Simulation summary

Hg2CdZnO4 (I-42m, No. 121)
functional: PET-OMat-S (machine-learned potential)
remark: doubtful: the cell is unstable against strain in DFT
shear modulus (Hill average): 16.69 GPa
Young's modulus (Hill average): 47.22 GPa
elastic constant C11: 104.2 GPa
elastic constant C12: 84.09 GPa
elastic constant C13: 86.64 GPa
elastic constant C33: 109.2 GPa